amorphous InGaZnO4 of low density (5.24 g/cm³), Zn atom (with a share of the trapped electrons; neighbours O at 1.94 and 1.99 Å; nearest metal Ga at 2.46 Å; 3.83 Å from the defect) at interstitial H (charge -1; as a hydroxyl; nearest metals Zn at 2.7 Å, In at 2.7 Å, Ga at 3.0 Å, Ga at 3.1 Å and In at 3.2 Å) / LAK on r²SCAN geometries (remark: such values missed their lab check; a learned potential made the glass; metals trap two of the electrons, and in HSE06 such forms are almost never as stable as charge +1; includes a lasting rearrangement of the glass) / nuclear quadrupole coupling constant C_Q of ⁶⁷Zn 42.4 MHz / asymmetry parameter of the nuclear quadrupole interaction 0.20